DFT results

crystal & space group & system & method & remark & surface energy [J/m²] \\
\hline
monoclinic Ga4 Ge1 S8 & C2/m & (110) surface plane, 7.0 Å film & GGA-PBEsol & doubtful: it includes the strain energy of another functional's geometry & 0.0 \\
IrCoGeSi & P21 & (001) surface, 9.4 Å film & GGA-PBEsol & - & 2.2 \\
tetragonal Ni1 Pt1 Si2 & P4mm & (110) surface plane, 6.9 Å film & GGA-PBEsol & - & 1.0 \\
hexagonal ordered Ta$_{0.5}$Nb$_{0.5}$C & P$\bar{6}$m2 & (11$\bar{2}$0) surface plane, 7.6 Å film & GGA-PBE & doubtful: it includes the strain energy of another functional's geometry & 2.5 \\